First-principles data

Crystal & Symmetry & System & Method & Remark & Result \\
\hline
bixbyite indium oxide & - & Mn$_{\mathrm{i}}$ migration, path: the lowest for long-range travel, charge +2 & DFT (PBEsol) & not checked against measurements & migration barrier 0.48 eV; migration volume (positive if pressure raises the barrier) 5.8 Å³ \\
monoclinic ZrO2 & P21/c & interstitial Al, with the pure elements as reservoirs & r²SCAN with HSE06 band edges & a lower state may be missing; not checked against measurements & formation energy with Fermi level in mid gap -1.58 eV; most stable charge with Fermi level in mid gap 3 e \\
CH$_2$C(O)CHC(C)O(a) → CHC(O)CHC(C)O(a) + H(a) on the Mo(111) facet & - & - & harmonic transition-state theory on optB88-vdW//rev-vdW-DF2 & the same calculation in rev-vdW-DF2 missed its lab check on barriers & log10 of the forward rate constant in s⁻¹ (200 °C) 2.6; log10 of the forward rate constant in s⁻¹ (300 °C) 4.5; log10 of the forward rate constant in s⁻¹ (400 °C) 5.9; log10 of the backward rate constant in s⁻¹ (300 °C, per site at unit coverages) 4.2 \\
silanol-terminated SiO$_2$ (α-cristobalite, (101) face) with 4.9 single ≡Si–OH sites per nm² & - & Mo atom (in CHCl3MoO2; bonded to 2 O and 3 Cl, and to O of the surface) of the adsorbed product of the step O-MoCl4* + HCOOH → O-MoCl3(O2CH)* + HCl (earlier: MoCl5 binds at O-H and loses Cl as HCl), 0.61 nm⁻² coverage & r²SCAN ΔSCF on r²SCAN+rVV10 geometries & not checked against measurements; the product may have lower forms; less sure, as electrons probably drifted into a level that the hole pulls down; about the mean of a spin-split line; functionals disagree widely; less sure for a transition metal in a compound & core-level Mo 3d5/2 binding-energy shift (relative to Mo bonded to 6 C in gaseous hexacarbonylmolybdenum) 3.85 eV; final-state (screening) part of the Mo 3d5/2 shift (relative to Mo bonded to 6 C in gaseous hexacarbonylmolybdenum) -0.63 eV \\
the gas-phase reaction HfPh(NMe2)3 → Hf(NMe2)3 + Ph & - & - & a collision-limit estimate on PBE0-D3(BJ) & not checked against measurements & log10 of an upper bound on the high-pressure rate constant in s⁻¹ (200 °C) -21.4; log10 of an upper bound on the high-pressure rate constant in s⁻¹ (300 °C) -14.3; log10 of an upper bound on the high-pressure rate constant in s⁻¹ (400 °C) -9.3 \\
wurtzite-type AlN with zinc substituted on 25% and tin on 25% of the cation sites & - & σ = 0, single SQS configuration, Al$_{24}$Zn$_{12}$Sn$_{12}$N$_{48}$ & hybrid DFT (HSE06) & the same calculation in r2SCAN+rVV10 missed its lab check & electromechanical coupling kt² 5.3 % \\
ZnO with the flat-layer hexagonal structure, held unbuckled & - & film constrained in plane to the (0001) net of the wurtzite phase, equibiaxial strain -3% & r²SCAN+rVV10 & not checked against measurements & energy relative to the wurtzite film 469.0 meV per formula unit \\
T-phase (P42/nmc) HfO$_2$ (001) film with 6 layers of metal ions and vacuum on both sides & - & indexed with a = 3.6 Å, b = 3.6 Å, c = 5.2 Å, O adatoms in a peroxo configuration, 2 per 25 Å² cell on each face & r²SCAN+rVV10 & not checked against measurements; it may have no barrier to the lower form; only metastable & polar displacement of the cations relative to the anions in the film's middle (in-plane magnitude) 0.036 Å; polar displacement of the cations relative to the anions in the film's middle (out-of-plane magnitude) 0.000 Å \\
Lu2Au2In & P4/mbm & r2SCAN structure & PBEsol + Boltzmann transport with a constant relaxation time & the same calculation in r2SCAN missed its lab check on Hall coefficients for a constant mean free path; so anisotropic that a polycrystal's value can lie far from the mean & ordinary weak-field Hall coefficient at 295 K (negative if electron-like) (field along a) 1.15 ×10⁻¹⁰ m³/C; ordinary weak-field Hall coefficient at 295 K (negative if electron-like) (field along c) -0.608 ×10⁻¹⁰ m³/C; ordinary weak-field Hall coefficient at 295 K (negative if electron-like) (averaged over directions) 0.565 ×10⁻¹⁰ m³/C \\
gaseous Zr(MeCp)2Me(OMe) & - & name: methoxo(methyl)bis(methylcyclopentadienyl)zirconium & ωB97M-V without VV10//ωB97X-D3(BJ) & not checked against measurements & mean static electronic polarizability 29.2 Å³ \\
aqueous half-reaction [SnCl2(OH)4]²⁻ + 2 H⁺ + 2 e⁻ ⇌ [SnCl2(OH)2]²⁻ + 2 H2O & - & - & DLPNO-CCSD(T)/CBS//B3LYP-D4 plus ωB97M-V/SMD solvation with no outer waters & the same calculation in ωB97M-V/SMD missed its lab check; the method's mean absolute error on like measurements is 0.29 V & standard reduction potential vs SHE 0.12 V \\
Cl_O in amorphous Ga-Zn oxide (Ga:Zn = 1:1) & - & O site, original bond lengths 1.79 Å (Ga), 1.90 Å (Zn), 1.95 Å (Zn) & DD-PBE0 & a learned potential made the glass; not checked against measurements; one site in one model & reaction energy of filling the O vacancy (negative if favourable) (from ½Cl2, charge 0 when empty and +1 when filled, Fermi level at the conduction band minimum) -0.82 eV; reaction energy of filling the O vacancy (negative if favourable) (from ½Cl2, charge +2 when empty and +1 when filled, Fermi level at the conduction band minimum) -3.65 eV \\
a shorted capacitor of wurtzite Ga0.67Sc0.33N (0001) between N-ended NbN(111) electrodes & - & 8 cation planes thick, ordered alloy with zigzag chains of the rarer cation, rock-salt NbN strained to fit the film, abrupt single-domain model, at the interface that the polarization points toward & r²SCAN+rVV10 & not checked against measurements; the electrode is strained by up to 6.2%; an electrode reconstructed & distance from the film's outermost cations to the electrode's first plane 2.01 Å; buckling of the electrode's first plane 0.03 Å; Bader charge of the nearer half of the electrode -2.83 e/nm²; mean Bader charge of the film's outermost N -1.68 e; greatest height of the film's N beyond its outermost cations -0.56 Å \\
cubic copper & Fm$\bar{3}$m & H adatom on the (111) surface, surface: vicinal (332) (unreconstructed), step: B (close-packed, triangular microfacet), terrace width: 11.7 Å, coverage: 1 H/7.6 Å of step, site: mid-terrace hcp hollow, coordination: 3 Cu_terrace & r²SCAN+rVV10 on rescaled PBEsol geometries & not checked against measurements; sensitive to the k-mesh & energy relative to its best terrace site 0.01 eV \\
Be + Sn system (two neutral atoms in free space) & - & in the lowest electronic state located & scalar-relativistic r²SCAN & - & highest occupied orbital energy (0.125 Å apart) -7.88 eV; highest occupied orbital energy (0.15 Å apart) -7.84 eV; highest occupied orbital energy (0.2 Å apart) -6.66 eV; highest occupied orbital energy (0.25 Å apart) -6.18 eV; highest occupied orbital energy (0.3 Å apart) -6.26 eV; highest occupied orbital energy (0.35 Å apart) -6.40 eV \\
non-crystalline In–Ga–Zn oxide with [In]:[Ga]:[Zn] = 2:1:3 & - & Ga atom (bonded to 5 O; to 4 O without the defect; 3.45 Å from the defect) at interstitial H (charge -1; as a hydroxyl; nearest metals Zn at 2.5 Å, Zn at 2.6 Å, In at 2.7 Å, In at 2.9 Å and Zn at 2.9 Å) & DFT (r2SCAN) & not checked against measurements; a learned potential made the glass; it may ionize in a larger cell; metals trap two of the electrons, and in HSE06 such forms are almost never as stable as charge +1; without the cell's charged background, about 0.2 eV higher per unit of positive charge; with the core hole its sign may differ & initial-state Ga 1s binding-energy shift (relative to its element's mean in the defect-free film) -0.41 eV; initial-state Ga 1s binding-energy shift (relative to the same atom without the defect) -0.23 eV \\